the gas-phase reaction Ge(tBu)4 → Ge(tBu)3 + tBu was studied in ωB97M(2)//PBE0-D3(BJ), where its bond dissociation enthalpy (BDE) at 298 K equals 269.8 kJ mol⁻¹.